Simulation summary

γ-Si3N4 [Fd-3m] by r2SCAN => energy relative to the P63/m structure 161.0 meV/atom
γ-Ge<sub>3</sub>N<sub>4</sub> [Fd-3m, no. 227] by PBEsol (remark: doubtful: it includes the strain energy of another functional's geometry) => energy relative to the P63/m structure 54.59 meV/atom